First-principles data

formula  symmetry  system  theory  remark  result
diamond cubic Si  Fd-3m  Au on Si's site next to interstitial H, charge +1, spin 1/2, about C1 symmetry  r²SCAN on HSE06 geometries  -  integrated spin density summed over all Au sites 0.14 electrons; integrated spin density summed over all H sites 0.02 electrons; integrated spin density summed over all Si sites 0.84 electrons
amorphous indium-zinc oxide (1:5 In:Zn)  -  In atom (bonded to 5 O at 2.09 to 2.26 Å), defect-free, quenched sample 2  HSE06 on r²SCAN geometries  such values missed their lab check, which had only other elements; a learned potential made the glass; the sign means little, as η is near 1  quadrupole coupling constant C_Q of ¹¹⁵In 183 MHz
bond scission in CHCHCHCHC* yielding CCHCHCHC* + H* on hexagonal MoSi2(10-11) terminated by Si atoms  -  -  r²SCAN+rVV10//rev-vdW-DF2  not checked against measurements  reaction energy E_rxn, non-interacting separate adsorbates 0.27 eV
amorphous Ga-Zn oxide (Ga:Zn = 1:2)  -  Zn atom (bonded to 4 O; 3.14 Å from the defect) at interstitial H (charge -1; as a hydroxyl; nearest metals Ga at 2.3 Å, Ga at 2.5 Å, Ga at 2.6 Å, Zn at 3.1 Å and Zn at 3.1 Å)  DFT-r2SCAN  such values missed their lab check; a learned potential made the glass; metals trap two of the electrons, and in HSE06 such forms are almost never as stable as charge +1  QCC C_Q for Zn-67 -15.7 MHz; quadrupolar asymmetry parameter ηQ 0.06
amorphous InGaZnO4  -  H atom (neighbours In at 1.89 Å (which has 4 O), In at 1.98 Å (5 O); nearest O at 2.65 and 2.82 Å) at an O vacancy holding two H (charge 0; as two H on metals; the missing O was bonded to 2 In and 1 Zn; nearest metals In at 2.0 Å, In at 2.4 Å, Zn at 3.2 Å, Ga at 3.3 Å and Ga at 3.6 Å)  LAK on r²SCAN geometries  such values missed their lab check, which had only other elements; a learned potential made the glass  NQCC C_Q for ²H 0.037 MHz; quadrupolar asymmetry parameter ηQ 0.74
gas-phase reaction ZnMe(OtBu) → ZnMe(OH) + Me2C=CH2  -  -  ωB97M(2)//PBE0-D3(BJ)  not checked against measurements  enthalpy of activation at 298 K (one step) 252.4 kJ/mol
clean GaN(0001)-2×2 with Ga adatoms  -  reaction PH3(g) → PH2* + H* (dissociative adsorption; PH2 goes to the Ga rest atom and H to the Ga adatom) at an adatom and the nearest rest atom (bare Ga and bare Ga), 1.05 nm² cell  RPBE//r²SCAN+rVV10  r2SCAN+rVV10 missed its lab check on barriers  forward reaction barrier from the adsorbed state 0.69 eV; transition-state energy relative to the separated reactants 0.24 eV; reverse activation energy 1.05 eV
amorphous SiO2 with 4.1 OH/nm²  -  reaction O-[C3H9Si]* + SiH(NMe2)3 → O-SiH(NMe2)2* + [C3H9Si]NMe2 (SiH(NMe2)3 = tris(dimethylamino)silane) at a full inhibitor layer of (dimethylamino)trimethylsilane (bound by SiMe3(NMe2) + H* → SiC3H9* + C2H7N; 2.8 per nm²), 1.45 nm² cell  optB88-vdW//r²SCAN+rVV10  not checked against measurements; one patch of a glass that a learned potential made; the slab has a lower form  transition-state energy relative to the separated reactants 1.90 eV; transition-state energy relative to the adsorbed state 2.76 eV; final-state energy with products adsorbed, relative to reactants at infinite separation 1.38 eV; energy of the separated products relative to the separated reactants -0.03 eV
bare MgO(100)  -  C atom (bonded to 3 H and N; one of 2 alike) of intact adsorbed HNMe2, coverage 0.71 per nm²  r²SCAN ΔSCF on r²SCAN+rVV10 geometries  -  C 1s core-electron binding energy (CEBE) from the adsorbate-free substrate's vacuum level on a scale anchored to one measured line 290.91 eV
Mo5Si3  I4/mcm  (101) surface, outer planes as cut: Mo/Si/Mo/MoSi at depths of 0.0/0.4/0.6/0.8 Å, axes: 9.7 × 9.7 × 4.9 Å  optB88-vdW//rev-vdW-DF2  not checked against measurements  E_vac − EF 4.68 eV
amorphous HfO2 with 6.7 OH per nm²  -  reaction iPrOH → OiPr* + H* (by O-H scission; iPrOH = isopropanol), 1.19 nm² cell  r²SCAN+rVV10  one patch of a glass that a learned potential made  r(H–O) for the bond formed, product structure 0.97 Å; r(O–Hf) for the bond formed, product structure 2.00 Å
the gas-phase dissociative ionization e⁻ + BH(OMe)2 → B(OMe)2 + H⁺ + 2 e⁻  -  -  CCSD(T)//ωB97X-D3(BJ)  not checked against measurements  thermodynamic threshold energy at 0 K 18.17 eV